DFT results

α-Al$_{2}$O$_{3}$(0001) hydroxylated to 15.3 bridging OH/nm², reaction O-H* + In(acac)3 → O-In(acac)2* + Hacac (first ligand exchange), simulation cell of area 1.37 nm² by RPBE//r2SCAN+rVV10 (remark: r2SCAN+rVV10 missed its lab check on barriers; a higher saddle may lie on the way) -> overall barrier height including desorption, max(E$_{j}$ − E$_{i}$) over all states i and later states j 2.67 eV
CuCl(110), ligand transfer Cl* + Hacnac → acnac* + HCl (acnac = 4-iminopent-2-en-2-olate), which hands acnac to a top Cu atom (originally bonded to 3 Cl), 1.60 nm² cell by rev-vdW-DF2//r2SCAN+rVV10 (remark: r2SCAN+rVV10 missed its lab check on barriers; a higher saddle may lie on the way; no saddle was found; other bonds change too; the product has a lower form; the whole slab distorted, so it may not be the real surface) -> highest overall barrier between any state and a later state, with the desorption step counted 2.28 eV
a-InGaZnO$_{4}$ surface, OH coverage 6.9 nm⁻², reaction O-H* + O-WCl4* → (O)2WCl3* + HCl (later ligand exchange; following O-H* + WCl5 → O-WCl4* + HCl; the grafted W is bonded to one O and one OH of the surface), surface supercell of 1.16 nm² by HSE06-D3(BJ)//r2SCAN+rVV10 (remark: r2SCAN+rVV10 missed its lab check on barriers; charge probably enters the slab's conduction band, so it's sensitive to the k-mesh and method; its electronic state is in doubt; may be largely strain; one patch of a glass that a learned potential made; other bonds change too; the reference surface relaxed to a lower form; the saddle covers only part of the step; the starting fragment isn't quite the equation's) -> energetic span δE, max(E$_{j}$ − E$_{i}$) with state j after state i, desorption included 1.88 eV
hydroxylated wurtzite ZnO(0001), OH_br density = 5.6 nm⁻² (br = bridging), reaction O-H* + Zn(acac)2 → O-Zn(acac)* + Hacac (first ligand exchange), surface supercell of 1.08 nm² by rev-vdW-DF2//r2SCAN+rVV10 (remark: r2SCAN+rVV10 missed its lab check on barriers; the polar slab has an unscreened field) -> energetic span δE, max(E$_{j}$ − E$_{i}$) with state j after state i, desorption included 1.57 eV
α-cristobalite SiO$_{2}$(101) with 4.9 single Si-OH groups per nm², reaction O-Sb(OEt)2* + Te(SiMe3)2 → O-Sb(OEt)(Te(SiMe3))* + SiMe3(OEt) (ligand swap with a co-reactant; following O-H* + Sb(OEt)3 → O-Sb(OEt)2* + EtOH; the grafted Sb is bonded to one O of the surface), surface supercell of 1.63 nm² by r2SCAN+rVV10 (remark: not checked against measurements; includes a rearrangement after desorption) -> energetic span δE, max(E$_{j}$ − E$_{i}$) with state j after state i, desorption included 0.87 eV
outward O diffusion at Ru(10$\bar{1}$1), O coverage 1.5 nm⁻², lowest-energy subsurface site (depth ≤ 2.15 Å) → lowest-energy adsorption site by BEEF-vdW on rescaled rev-vdW-DF2 geometries (remark: the same calculation in rev-vdW-DF2 missed its lab check) -> overall activation barrier E$_{a}$ (not ZPE-corrected) 0.02 eV
N in-diffusion at Si/Ti-terminated Ti$_{5}$Si$_{3}$(0001), from the most stable adsorbed state of N to its most stable absorbed state at depth ≤ 2.15 Å, at 2.1 atoms/nm² by RPBE on rescaled rev-vdW-DF2 geometries (remark: not checked against measurements) -> overall activation barrier E$_{a}$ (not ZPE-corrected) 0.59 eV
hydroxylated tetragonal SrTiO$_{3}$(001), SrO termination, with 3.3 and 3.3 nm⁻² of two-Sr-bridging and lattice OH, respectively, etch step *Ti + *OH + HF(g) + NH3(g) → *Ti-F + H2O(g) + NH3(g) (HF turning OH into H2O, with NH3 as the proton's relay, with its F going to Ti), cell area 1.21 nm² by RPBE//r2SCAN+rVV10 (remark: not checked against measurements; a better way to the gas may need less; a higher saddle may lie on the way; the saddle covers only a later part of the step; the surface is metastable, as it has a lower form) -> highest overall barrier between any state and a later state, with the desorption step counted 1.38 eV
amorphous-state HfF$_{4}$, ligand transfer F* + Ga(CH3)3 → CH3* + GaF(CH3)2, which hands CH3 to a top Hf atom (originally bonded to 6 F), cell area 1.39 nm² by RPBE//r2SCAN+rVV10 (remark: r2SCAN+rVV10 missed its lab check on barriers; a higher saddle may lie on the way; a more strongly bound state lies off this path; one site of one small amorphous model) -> highest overall barrier between any state and a later state, with the desorption step counted 0.84 eV
F diffusion toward the bulk at the Pd(111) surface, the most weakly bound atom of an adsorbed layer of 5.0 F atoms/nm² (3 per cell), with the others left on the surface, from its most stable site on the surface to that 2.15 to 4.3 Å deep by BEEF-vdW on rescaled rev-vdW-DF2 geometries (remark: not checked against measurements; the saddle leads to a state with a displaced host atom) -> overall activation barrier E$_{a}$ (not ZPE-corrected) 2.76 eV
alpha-AlF$_{3}$ (01$\bar{1}$2), 5-fold coordinated site, ligand transfer F* + Si(CH3)3(NMe2) → NMe2* + SiF(CH3)3, which hands NMe2 to a top Al atom (originally bonded to 5 F), cell area 1.92 nm² by ωB97M-V//r2SCAN+rVV10 (remark: r2SCAN+rVV10 missed its lab check on barriers; the product has a lower form) -> highest overall barrier between any state and a later state, with the desorption step counted 2.59 eV
inward diffusion of N at the Si/Ti-terminated TiSi(210) surface, axes b < c < a, 1.0 N atoms/nm², from its most stable site on the surface to that up to 2.15 Å deep by r2SCAN+rVV10 on rescaled rev-vdW-DF2 geometries (remark: not checked against measurements; a lower route may have been missed) -> overall activation barrier E$_{a}$ (not ZPE-corrected) 1.39 eV
F in-diffusion at Ni/Si-terminated NiSi(010), in the b < a < c setting, the least strongly adsorbed atom of 5.2 F atoms/nm² (3 atoms/cell), the others still on the surface, from the most stable adsorbed site to the most stable site in the top 2.15 Å by rev-vdW-DF2 (remark: not checked against measurements; the saddle leads to a state with a displaced host atom) -> overall activation barrier E$_{a}$ (not ZPE-corrected) 3.85 eV
amorphous HfOF2, ligand transfer F* + SiCl2(CH3)2 → Cl* + SiFCl(CH3)2, which hands Cl to a top Hf atom (originally bonded to 6 F), 1.39 nm² cell by r2SCAN+rVV10 (remark: this method missed its lab check on barriers; a more strongly bound state lies off this path; one site of one small amorphous model; the barrier may be largely the molecule's release from another site) -> highest overall barrier between any state and a later state, with the desorption step counted 0.98 eV
fluorinated bixbyite In2O3(111), with 3.4 F per nm², ligand transfer F* + HBr → Br* + HF, which hands Br to a top In atom (originally bonded to 3 O and 3 F), 1.78 nm² cell by ωB97M-V//r2SCAN+rVV10 (remark: r2SCAN+rVV10 missed its lab check on barriers; a barrierless path may exist; a more strongly bound state lies off this path; the reagent may bind far more strongly at the surface's O) -> highest overall barrier between any state and a later state, with the desorption step counted 0.53 eV
inward oxygen diffusion at ZrSi$_{2}$(021) (Si-terminated), axes c < a < b, the most weakly bound atom of an adsorbed layer of 9.8 O atoms/nm² (6 per cell), with the others left on the surface, from its most stable site up to 2.58 Å deep to that 2.58 to 5.16 Å deep by rev-vdW-DF2 (remark: not checked against measurements; metastable, as a structure with a displaced host atom lies lower) -> overall activation barrier E$_{a}$ (not ZPE-corrected) 2.46 eV, change in the energy barrier on including zero-point energy -0.02 eV, pre-exponential factor k$_{0}$ of the rate coefficient at 300 °C 5.5e+12 s⁻¹
β-ZrF$_{4}$(100) with one added ZrF$_{4}$ unit, ligand transfer F* + Zn(C2H5)2 → C2H5* + ZnF(C2H5), which hands C2H5 to the added Zr atom (originally bonded to 6 F), cell area 1.54 nm² by rev-vdW-DF2//r2SCAN+rVV10 (remark: r2SCAN+rVV10 missed its lab check on barriers; a lower path may exist; the product has a lower form) -> highest overall barrier between any state and a later state, with the desorption step counted 2.04 eV
diamond (110) (H-terminated apart from the reacting site), reaction H(g) + SiH3* → SiH2* + H2(g) (abstraction by a radical) at a surface C atom, adjacent C-H group, surface supercell of 1.07 nm² by HSE06-D3(BJ)//r2SCAN+rVV10 (remark: r2SCAN+rVV10 missed its lab check on barriers; no saddle was found) -> energetic span δE, max(E$_{j}$ − E$_{i}$) with state j after state i, desorption included 0.07 eV
outward C diffusion at Ti(0001), C coverage 1.9 nm⁻², lowest-energy subsurface site (depth ≤ 2.15 Å) → lowest-energy adsorption site by RPBE on rescaled rev-vdW-DF2 geometries (remark: the same calculation in rev-vdW-DF2 missed its lab check; magnetic, but relaxed without spin) -> overall activation barrier E$_{a}$ (not ZPE-corrected) 0.94 eV
hydroxylated rutile SnO$_{2}$ (110) surface with terminal and bridging OH densities of 4.7 and 4.7 nm⁻² respectively, reaction O-SnMe(NMe2)2* + H2O → O-SnMe(NMe2)(OH)* + HNMe2 (co-reactant's ligand exchange; following O-H* + SnMe(NMe2)3 → O-SnMe(NMe2)2* + HNMe2; the grafted Sn is bonded to one O and one OH of the surface), surface supercell of 1.29 nm² by RPBE//r2SCAN+rVV10 (remark: r2SCAN+rVV10 missed its lab check on barriers; a barrierless path may exist; a lower path may exist; a structure isn't fully relaxed; charge probably enters the slab's conduction band, so it's sensitive to the k-mesh and method; no saddle was found; sensitive to the slab's thickness) -> energetic span δE, max(E$_{j}$ − E$_{i}$) with state j after state i, desorption included 0.69 eV
Ta(110) + 7.3 F nm⁻² (terrace), etch step *TaOF + *F → TaOF2(g) (the Ta is an adatom, and takes F from the terrace), cell area 1.23 nm² by r2SCAN+rVV10 (remark: not checked against measurements; a higher saddle may lie on the way; the open-shell product is less sure) -> highest overall barrier between any state and a later state, with the desorption step counted 4.87 eV
InN(0001) with adsorbed H, reaction NH2(g) + H* → NH3(g) (abstraction by a radical) at a surface In atom, H on 3 of every 4 surface atoms, 1.30 nm² slab cell by RPBE//r2SCAN+rVV10 (remark: r2SCAN+rVV10 missed its lab check on barriers; its electronic state is in doubt; no saddle was found) -> energetic span δE, max(E$_{j}$ − E$_{i}$) with state j after state i, desorption included 0.88 eV
C migration toward the Sc-terminated (010) face of ScSi from below, b > a > c, C at 1.7 atoms nm⁻², initial state the most stable site ≤ 2.15 Å deep, final state the most stable surface site by BEEF-vdW on rescaled rev-vdW-DF2 geometries (remark: not checked against measurements; a host atom moved far off its site; run without spin, though it may be magnetic) -> overall activation barrier E$_{a}$ (not ZPE-corrected) 1.29 eV
β-Si3N4(0001) with 6.0 NH2 and 6.0 NH per nm², etch step (*N)2(*NH)Si(CH3) + HF(g) + H2O(g) → (*N)2SiF(CH3)···*NH2 + H2O(g) (HF adding across the Si-N back bond (to *NH), with H2O as the proton's relay), 1.50 nm² cell by HSE06-D3(BJ)//r2SCAN+rVV10 (remark: r2SCAN+rVV10 missed its lab check on barriers; a better way to the gas may need less; a proton is already shared or passed in the adsorbed state) -> maximum energy increase from any state to any later state along the reaction path, counting desorption 1.99 eV
fluorinated ($\bar{1}$11)-oriented slab of monoclinic ZrO$_{2}$ with 18.0 × 10¹⁴ fluorine atoms per cm², ligand transfer F* + AlCl3 → Cl* + AlFCl2, which hands Cl to a top Zr atom (originally bonded to 5 F and 3 O), cell area 1.33 nm² by rev-vdW-DF2//r2SCAN+rVV10 (remark: r2SCAN+rVV10 missed its lab check on barriers; a higher saddle may lie on the way; a more strongly bound state lies off this path; the starting site has a lower form; the surface is metastable, as it has a lower form) -> highest overall barrier between any state and a later state, with the desorption step counted 1.28 eV
Si(111), with one H on each top Si atom, etch step (*Si)GeH(OH)2 + H(g) → *Si• + GeH2(OH)2(g) (H• breaking the last Ge-Si back bond, from the Ge side), 1.15 nm² cell by rev-vdW-DF2//r2SCAN+rVV10 (remark: r2SCAN+rVV10 missed its lab check on barriers; for an etchant aimed at that atom, though a free one may go elsewhere; no saddle was found; semilocal DFT tends to lower or remove radicals' barriers) -> maximum energy increase from any state to any later state along the reaction path, counting desorption 0.24 eV
five-coordinate site of ScF$_{3}$(100), ligand transfer F* + Sn(acac)2 → acac* + SnF(acac), which hands acac to a top Sc atom (originally bonded to 5 F), cell area 1.62 nm² by HSE06-D3(BJ)//r2SCAN+rVV10 (remark: r2SCAN+rVV10 missed its lab check on barriers; a higher saddle may lie on the way; a lower path may exist; the product has a lower form; the saddle covers only a later part of the step) -> highest overall barrier between any state and a later state, with the desorption step counted 2.15 eV
hydrogen in-diffusion at the stepped Rh(211) surface, 9.9 H/nm² (7/cell), weakest-bound adatom, surface → subsurface (≤ 2.15 Å deep), most stable site of each, rest on the surface by r2SCAN+rVV10 on rescaled rev-vdW-DF2 geometries (remark: not checked against measurements; the slab may have a lower magnetic state; the saddle leads to a state with another adatom moved) -> overall activation barrier E$_{a}$ (not ZPE-corrected) 0.78 eV
hydroxylated monoclinic HfO2(-111), with 2.3 terminal OH and 2.3 bridging OH per nm², reaction O-H* + Ta(NMe2)5 → O-Ta(NMe2)4* + HNMe2 (first ligand exchange), 1.31 nm² cell by HSE06-D3(BJ)//r2SCAN+rVV10 (remark: r2SCAN+rVV10 missed its lab check on barriers; a barrierless path may exist; the path ends above the lowest product, and the step's own rise may be far lower) -> energetic span δE, max(E$_{j}$ − E$_{i}$) with state j after state i, desorption included 0.81 eV
inward O diffusion at the C54 TiSi$_{2}$(131) surface with Si/Ti termination, axes a < b < c, the most weakly bound atom of an adsorbed layer of 5.4 O atoms/nm² (4 per cell), with the others left on the surface, from its most stable site up to 2.15 Å deep to that 2.15 to 4.3 Å deep by BEEF-vdW on rescaled rev-vdW-DF2 geometries (remark: not checked against measurements; metastable, as a structure with another adatom moved lies lower) -> overall activation barrier E$_{a}$ (not ZPE-corrected) 1.00 eV
clean (010) face of beta-Ga$_{2}$O$_{3}$, etch step *Ga + *OH + HF(g) → *Ga-F + H2O(g) (HF turning OH into H2O; once the site has reacted with 1 HF), in-plane cell area of 1.37 nm² by HSE06-D3(BJ)//r2SCAN+rVV10 (remark: not checked against measurements; a higher saddle may lie on the way; includes a rearrangement after desorption; the surface is metastable, as it has a lower form) -> maximum energy increase from any state to any later state along the reaction path, counting desorption 1.67 eV
NiAl(110) with 4.3 Br per nm² on the terrace, etch step *NiBr + *Br → NiBr2(g) (the Ni is an adatom, and takes Br from the terrace), cell area 0.92 nm² by r2SCAN+rVV10 (remark: not checked against measurements; the open-shell product is less sure) -> highest overall barrier between any state and a later state, with the desorption step counted 2.81 eV